First-principles data

Q: What does DFT (PBEsol) give for randomly placed Rh atoms on Si sites in rhodium silicide [Pnma] (concentration 24% on the silicon sublattice, 12.0 per 100 sites overall) (remark: the lattice partly rebuilt itself on relaxing; a cell changed shape, which a film might not allow; not fully relaxed)?
A: The closest Si···Si contact is 2.50 Å, the shortest Si–Rh distance is 2.25 Å and the closest Rh···Rh contact is 2.47 Å.